La5IrS4 (I4/mmm); r2SCAN+rVV10; elastic constant (C11): 123 GPa; elastic constant (C12): 76.4 GPa; elastic constant (C13): 41.3 GPa; elastic constant (C33): 187 GPa; elastic constant (C44): 29.9 GPa; elastic constant (C66): 72.7 GPa
YMg₂Rh₄Sn (R3̄m); DFT (r2SCAN); elastic constant (C11): 231 GPa; elastic constant (C12): 97.4 GPa; elastic constant (C13): 90.3 GPa; elastic constant (C33): 234 GPa; elastic constant (C44): 63.3 GPa; elastic constant (C14): -1.8 GPa
SrP₃ (C2/m); DFT (r2SCAN); elastic constant (C11): 104 GPa; elastic constant (C12): 36.1 GPa; elastic constant (C13): 37.3 GPa; elastic constant (C22): 117 GPa; elastic constant (C23): 12.8 GPa; elastic constant (C33): 79.7 GPa
NbFe₆Al₅ (Immm); DFT (r2SCAN); elastic constant (C44): 112 GPa; elastic constant (C55): 48.7 GPa; elastic constant (C66): 113 GPa